formula, symmetry, method, n_r2SCAN, r2SCAN birefringence, lab value
galena (lead monosulfide), "Fm-3m, cubic", "r2SCAN, on the structure from HSE06, of the electrons alone, at long wavelengths", 3.752, 0.000, refractive index 4.24 (at 1900 nm)
Ca1 Ge1 Li2 Sn1 Te4, "Cm, monoclinic", "r2SCAN, on the structure from r2SCANh, of the electrons alone, at long wavelengths", 3.373, 0.793, -
Cu1 Na1 Se1 Sn2 Te2, "P6_3mc, hexagonal", "r2SCAN, on the structure from HSEsol, of the electrons alone, at long wavelengths", 3.876, 1.129, -
Al1 As3 Cd1 Si1, "P2_1, monoclinic", "r2SCAN, on the structure from HSEsol, of the electrons alone, at long wavelengths", 3.143, 0.058, -